compound  case  method  remark  result
the aqueous cleavage of the Si-O bond of Si(CH2CH2CF3)(OH)2-OSiH3 (a cluster model of a low-k film or a silane's monolayer) by H3PO4  3 further explicit waters, etchant at 1 mol/L, an alternative to the lowest path found, associative path  PBE0-D3(BJ)/SMD//B3LYP-D4  this method missed its lab check  Δ‡G at 25 °C (greatest increase from the reactants or any preceding local minimum) 78.1 kJ/mol
amorphous In-Ga-O with In:Ga = 1:2  24 In atoms, pristine, quenched model 5  r2SCAN with semicore states  such values missed their lab check, which had only other elements; a learned potential made the glass  average magnitude of the ¹¹⁵In quadrupole coupling constant C_Q over all In atoms 241 MHz; average magnitude of C_Q(¹¹⁵In) for the 15 In atoms bonded to 5 O 238 MHz; average magnitude of C_Q(¹¹⁵In) for the 9 In atoms bonded to 6 O 244 MHz